Computed values

We ran DFT-r2SCAN on Zn substituting for Al (12-fold site) in Y2PdCuAl4 in Amm2 (1 in 16) and found that its length of lattice vector a is 6.827 Å, its unit-cell edge length b is 4.239 Å, its unit-cell parameter c is 10.22 Å, its mean distance between the dopant and its 12 nearest neighbours is 2.963 Å and its relative variation of the volume per atom is -0.140 %.
When the ZnP2 (100) surface in Pna21 (film 4.6 angstroms in thickness) is calculated with r2SCAN+D3(BJ), the ionization potential is 5.19 eV.
When the K2SCl4Br2 (101) surface in I4/m (film 5.7 angstroms in thickness) is calculated with DFT-HSE06, the mean nearest-neighbour (NN) spacing is 2.549 Å, the slab thickness d between the centres of the outermost atoms is 3.087 Å and the smallest interatomic separation is 2.307 Å.
We ran DFT-HSE06 on C substituting for O (CO) (site 2 of 4) in CaAl2O4 in P21/m (1 out of 32) and found that its length of lattice vector a is 5.563 Å, its unit-cell edge length b is 3.787 Å, its unit-cell parameter c is 7.066 Å, its mean distance between the dopant and its 4 nearest neighbours is 2.037 Å and its relative variation of the volume per atom is 1.121 %.
We ran DFT-r2SCAN on the TiCoP (010) surface in Pnma (film 7.0 angstroms in thickness) and found that its calculated energy band gap is 0.00 eV.
We ran DFT-PBEsol on Hf4Sn4Ge8SO31 in Cm and found that its length of lattice vector a is 9.319 Å, its unit-cell edge length b is 12.33 Å and its unit-cell parameter c is 10.35 Å.
When Ti2NbTaCo4Si4 in Pmm2 is calculated with DFT-PBEsol (remark: doubtful: the cell and its end members may not have kept one structure), the energy of mixing ΔE_mix (reference states: Ti3TaCo4Si4 and Nb3TaCo4Si4, both in space group Pmm2) is -11.97 meV per atom.
We ran DFT-PBEsol on Sb substituting for Ga (Sb_Ga) in V2GaC MAX phase (1 out of 8) and found that its ΔE_sub is 0.82 eV.